| formula | symmetry | functional | shear sound speed (polycrystalline) [km/s] | Debye temperature derived from elastic moduli [K] |
|---|---|---|---|---|
| Ti₂AgAl₃ | R3̄m, no. 166 | PBEsol | 4.149 | 542.9 |
| MgZnGe₂O₆ | C2/c, no. 15 | PBEsol | 3.298 | 490.5 |
| Li₃Hf₂ZrSe₆ | P3̄1m, no. 162 | PET-OMAD-S (machine-learned potential) | 2.280 | 280.7 |
| MoPd₂Ir | Cmcm, no. 63 | HSEsol | 2.612 | 360.8 |
| NaGaIn₂F₆ | R3̄m, no. 166 | PBEsol | 1.560 | 213.9 |
| SnPbGeTe₃ | Cc, no. 9 | SevenNet-l3i5 (machine-learned potential) | 1.418 | 147.9 |
| AlGaSbBi | I2₁2₁2₁, no. 24 | LDA | 2.208 | 236.8 |
| Ag₂AlGaSSe₃ | P1, no. 1 | PBEsol | 1.835 | 215.0 |
| CaCdAl₈O₁₄ | C2, no. 5 | PBEsol | 3.624 | 525.1 |
| Zn₂Cd₃SSe₄ | Imm2, no. 44 | PBEsol | 1.931 | 220.9 |
| BAl₃P₃Sb | Pmm2, no. 25 | PBEsol | 3.411 | 419.7 |
| ZnPbBiSb | Cc, no. 9 | PBEsol | 1.417 | 146.3 |